Simulation summary

| compound | space group | system | theory | result |
|---|---|---|---|---|
| NbRuNiAl | I-4m2 | at 2 GPa | DFT (LDA) | density of states within about 0.2 eV of the Fermi energy 0.677 states/eV per atom; average electron speed at the Fermi level 2.398 10⁵ m/s |
| W5MoSi2 | P-4m2 | - | DFT-PBEsol | density of states within about 0.2 eV of the Fermi energy 0.438 states/eV per atom; VRH shear modulus G 147.7 GPa; modulus of elasticity (Hill average) 379.2 GPa; C11 553.8 GPa; C12 159.4 GPa; C13 162.9 GPa |